First-principles data

NH3* → NH2* + H* on Al/Co-terminated CoAl(110) with 6.6 preadsorbed Al(CH3) per nm², cell cross-section 0.91 nm^2 by rev-vdW-DF2 (remark: the layer rearranges into a higher form than its reference, and a lower one may exist) => length of the breaking N-H bond in the transition state 1.37 Å, imaginary frequency of the transition state (magnitude, rigid slab) 1060 1/cm, net Bader charge of the adsorbate at the transition state -0.37 e, ΔZPE‡ (forward) -0.17 eV
reaction Hf(CH3)(NH3)Cp2* → Hf(CH3)(NH2)Cp2* + H* on Hf/N-terminated HfN(100) by rev-vdW-DF2 => length of the breaking N-H bond in the transition state 1.31 Å, imaginary frequency of the transition state (magnitude, rigid slab) 1163 1/cm, net Bader charge of the adsorbate at the transition state -0.28 e, ΔZPE‡ (forward) -0.09 eV
dissociation of adsorbed N2H4 into adsorbed NH2NH and H on Ru(10-15) with 1.8 preadsorbed Cp ligands per nm², cell cross-section 1.69 nm^2 by rev-vdW-DF2 => length of the breaking N-H bond in the transition state 1.49 Å, imaginary frequency of the transition state (magnitude, rigid slab) 1161 1/cm, net Bader charge of the adsorbate at the transition state -0.19 e, ΔZPE‡ (forward) -0.25 eV
the reaction NH2* → NH* + H* on Si-terminated tetragonal WSi2(112) precovered with 7.2 N per nm², 1.24 nm² cell by rev-vdW-DF2 (remark: the surface itself rearranges) => length of the breaking N-H bond in the transition state 1.43 Å, imaginary frequency of the transition state (magnitude, rigid slab) 1408 1/cm, net Bader charge of the adsorbate at the transition state -1.27 e, ΔZPE‡ (forward) -0.17 eV
Mo(NH)I* → Mo(HI)N* on the Mo/N-terminated β-Mo2N(001) surface by rev-vdW-DF2 (remark: a lower path, on which other bonds change too, may exist) => length of the breaking N-H bond in the transition state 2.02 Å, length of the forming I-H bond in the transition state 1.68 Å, imaginary frequency of the transition state (magnitude, rigid slab) 477 1/cm, net Bader charge of the adsorbate at the transition state -0.43 e, ΔZPE‡ (forward) -0.14 eV
NH3* + Cl* → NH2* + HCl* on Al/Cu-terminated θ-CuAl2(101) by rev-vdW-DF2 => length of the breaking N-H bond in the transition state 1.82 Å, length of the forming H-Cl bond in the transition state 1.35 Å, imaginary frequency of the transition state (magnitude, rigid slab) 133 1/cm, net Bader charge of the adsorbate at the transition state -0.79 e, ΔZPE‡ (forward) -0.14 eV
the reaction NH3* → NH2* + H* on Rh(211) precovered with 2.8 CH2CHCH2 per nm², 1.07 nm² cell by rev-vdW-DF2 => length of the breaking N-H bond in the transition state 1.75 Å, imaginary frequency of the transition state (magnitude, rigid slab) 516 1/cm, net Bader charge of the adsorbate at the transition state -0.22 e, ΔZPE‡ (forward) -0.27 eV